* Ca4TeSF4 (Cmmm), -1.2% uniaxial strain along [010]: B3PW91 calculated E$_{gap}$ 3.74 eV
* cubic VAu$_{3}$ (Pm$\bar{3}$m), using the VPt$_{3}$ cell parameters: SOGGA bulk modulus B 331 GPa
* tetragonal Ag$_{5}$Cu$_{3}$ (I4mm), -3% uniaxial deformation along [100]: HSE volume 15.6 Å3/atom
* tetragonal Au$_{2}$CdSiSe$_{4}$ (I$\bar{4}$2m): GGA-PBEsol lowest optical-branch frequency at the BZ center (negative for an imaginary mode) -25.60 cm^-1
* tetragonal MoAu$_{8}$ (I4/mmm): SevenNet-0 (machine-learned potential) (remark: without LO-TO splitting) ω$_{max}$(Γ) 116 cm^-1
* monoclinic La$_{2}$V$_{2}$Si$_{3}$ (C2/m): r²SCAN volume 22.7 Å3/atom
* monoclinic C$_{6}$Cl$_{2}$N$_{2}$S$_{4}$ (P2$_{1}$/c): DFT-LDA calculated direct gap E$_{g}$,dir 0.820 eV
* cubic Co$_{7}$Al (Fm$\bar{3}$m): GGA-PBEsol longitudinal sound velocity v$_{l}$ (polycrystalline) 6.310 km s⁻¹, S-wave velocity of the polycrystalline material 3.253 km s⁻¹, Θ$_{D}$ (elastic) 493.7 K